Mg10Pd9Au2 in I4mm, (001) surface; r²SCAN; surface energy σ 1.22 J/m2
(110) O₇Ta₂Tl₂ surface in Fd3̄m, alternate slab termination; r²SCAN; surface energy σ 1.15 J/m2
AlGaO₃ in Pna2₁; r²SCAN; total (electronic + ionic) dielectric constant 11.8
ErPS in Pnma; r²SCAN; formation energy per atom -1.80 eV/atom
CuZn in P4/nmm; r²SCAN; Fermi-level density of states 0.266 per eV per atom
diamond C(111) with coverages θ_F = 2/3 and θ_H = 1/3; GGA-PBEsol; grafting energy E_graft 0.691 eV per site
InNi₄U in F4̄3m; r²SCAN; volumetric mass density 11.36 g cm⁻³; signed distance to the hull of all other phases (positive above) 1 meV per atom; cohesive energy 4.65 eV/atom
Ti3Pt5 in Ibam, (100) surface; r²SCAN; surface energy σ 2.12 J/m2